DFT results

formula & system & theory & remark & core-level Hf 4f7/2 binding-energy shift (relative to the substrate's own line) [eV] \\
\hline
surface-hydroxylated m-HfO₂(-111) (2.3 OH_t and 2.3 OH_br per nm²) & Hf atom (in C2H6HfO2; bonded to 2 O, and to 3 O of the surface) of the adsorbed product of the step O-H* + O-Hf(OMe)3* → (O)2Hf(OMe)2* + MeOH (earlier: Hf(OMe)4 monomer binds at O-H and loses OMe as MeOH), coverage 0.76 per nm² & PBEsol ΔSCF on r²SCAN+rVV10 geometries & its lab check passed, but had no case like this; the product may have lower forms; less sure for a transition metal in a compound & -0.22 \\